DFT results

rock-salt YN (Fm-3m), (001) surface, 7.4 Å film; DFT (PBE); surface energy γ 1.01 J/m²
CoCuAl2 (P4/mmm), (110) surface, 8.2 Å film; r2SCAN meta-GGA (remark: doubtful: it includes the strain energy of another functional's geometry); surface energy γ 1.77 J/m²
C14 Laves phase TaCo$_2$, (10$\bar{1}$0) surface, 8.1 Å thick; r2SCAN meta-GGA; surface energy γ 3.01 J/m²
C$_3$Si$_5$ (R3m, No. 160), (11$\bar{2}$0) surface, 4.8 Å thick; WC (remark: doubtful: it includes the strain energy of another functional's geometry); surface energy γ 1.68 J/m²
Ruddlesden-Popper Ba2PbO4 (I4/mmm), (001) surface, 20.1 Å film; DFT (PBE); surface energy γ 0.53 J/m²
V$_2$CAs (P6$_3$/mmc, No. 194), (11$\bar{2}$0) surface, 7.7 Å thick; r2SCAN meta-GGA; surface energy γ 2.33 J/m²
In2Ga2AlP5 (R3m), (11-20) surface, 6.0 Å film; DFT-LDA (remark: doubtful: it includes the strain energy of another functional's geometry); surface energy γ 0.95 J/m²
lithium indium oxide (I4$_1$/amd, No. 141), (110) surface, 4.6 Å thick; TPSS (remark: doubtful: it includes the strain energy of another functional's geometry); surface energy γ 1.56 J/m²
NiAs-type platinum monobismuthide (P6$_3$/mmc, No. 194), (10$\bar{1}$0) surface, 7.6 Å thick; DFT (PBEsol); surface energy γ 0.76 J/m²
fcc palladium, (001) surface, 17.7 Å thick; DFT (PBEsol) (remark: doubtful: it includes the strain energy of another functional's geometry); surface energy γ 1.93 J/m²; vs measured: Pd (fcc, Fm-3m): mean surface energy 2.1 J/m²
NiFe (C2, No. 5), (100) surface, 4.0 Å thick; PET-OMat-S (machine-learned potential); surface energy γ 2.01 J/m²
bcc Fe (Im-3m), (110) surface, 7.9 Å film; DFT (PBE) (remark: doubtful: it includes the strain energy of another functional's geometry); surface energy γ 2.53 J/m²; vs measured: Fe (bcc, Im-3m): mean surface energy 2.1 J/m²
cadmium chloride (Pnnm, No. 58), (001) surface, 7.8 Å thick; rSCAN (remark: doubtful: it includes the strain energy of another functional's geometry); surface energy γ 0.29 J/m²
alumina (R$\bar{3}$, No. 148), (11$\bar{2}$0) surface, 9.7 Å thick; MS2 (remark: doubtful: it includes the strain energy of another functional's geometry); surface energy γ 1.90 J/m²; vs measured: Al2O3 (phase not stated): mean surface energy 0.905 J/m² (face)
CSi$_3$ (R3m, No. 160), (11$\bar{2}$0) surface, 10.2 Å thick; DFT (PBE) (remark: doubtful: it includes the strain energy of another functional's geometry); surface energy γ 0.74 J/m²
Al$_4$SiO$_8$ (C2/m, No. 12), (001) surface, 22.1 Å thick; rigid-ion Morse (force field); surface energy γ 2.61 J/m²
zinc-blende GaN (F-43m), (110) surface, 9.6 Å film; DFT (PBEsol); surface energy γ 1.94 J/m²
Y2CO (R-3m), (10-10) surface, 4.0 Å film; r2SCAN meta-GGA; surface energy γ 1.86 J/m²
In$_4$GaP$_2$As$_3$ (Imm2, No. 44), (100) surface, 6.4 Å thick; PBE+D3 (remark: doubtful: it includes the strain energy of another functional's geometry); surface energy γ 0.72 J/m²
Ga$_3$AlP$_3$As (R3m, No. 160), (11$\bar{2}$0) surface, 3.9 Å thick; PET-OMAD-S (machine-learned potential); surface energy γ 0.70 J/m²
CuBiSCl$_2$ (Cmcm, No. 63), (100) surface, 4.0 Å thick; PET-MAD-S 1.6 (machine-learned potential); surface energy γ 0.20 J/m²
zinc oxide (P4$_2$/mnm, No. 136), (100) surface, 11.2 Å thick; DFT (PBE); surface energy γ 0.57 J/m²
copper chromium disulfide (R3m, No. 160), (11$\bar{2}$0) surface, 3.5 Å thick; vdW-DF2 (remark: doubtful: it includes the strain energy of another functional's geometry); surface energy γ 0.47 J/m²
Ga$_3$Al$_3$As$_2$PSb$_3$ (P31m, No. 157), (10$\bar{1}$0) surface, 18.8 Å thick; PBE+D3 (remark: doubtful: it includes the strain energy of another functional's geometry); surface energy γ 0.59 J/m²
CoAuSi$_2$ (Pmn2$_1$, No. 31), (100) surface, 5.3 Å thick; SevenNet-l3i5 (machine-learned potential); surface energy γ 1.06 J/m²
cupric oxide (P4$_2$/mmc, No. 131), (101) surface, 10.2 Å thick; RPBE (remark: doubtful: it includes the strain energy of another functional's geometry); surface energy γ 0.71 J/m²
monoclinic yttrium niobate, (010) surface, 5.5 Å thick; DFT (PBE) (remark: doubtful: it includes the strain energy of another functional's geometry); surface energy γ 1.16 J/m²
MnFeNi (P3m1, No. 156), (11$\bar{2}$0) surface, 4.9 Å thick; r2SCAN meta-GGA (remark: doubtful: it includes the strain energy of another functional's geometry); surface energy γ 3.09 J/m²
TaRu$_2$Al (P4/mmm, No. 123), (110) surface, 6.6 Å thick; DFT (PBE); surface energy γ 2.43 J/m²
Cd$_5$Se$_2$Te$_3$ (Cm, No. 8), (010) surface, 4.6 Å thick; DFT-LDA (remark: doubtful: it includes the strain energy of another functional's geometry); surface energy γ 0.30 J/m²
MgZnO$_2$ (Cmmm, No. 65), (100) surface, 15.5 Å thick; DFT (PBEsol); surface energy γ 2.96 J/m²
tin antimonide (P4/mmm, No. 123), (100) surface, 12.4 Å thick; DFT (PBE); surface energy γ 0.37 J/m²